Computed values

PET-OMat-S+D3(BJ) (machine-learned potential) run on Sr2FeH6 [Fm-3m], Fe_i× defect, vs. pure elements, 36 atoms/cell finished: formation enthalpy = 2.09 eV
PW91 run on niccolite (NiAs), Ni_As× defect, As-rich limit, 32-atom supercell (remark: doubtful: it includes the strain energy of another functional's geometry) finished: formation enthalpy = 1.40 eV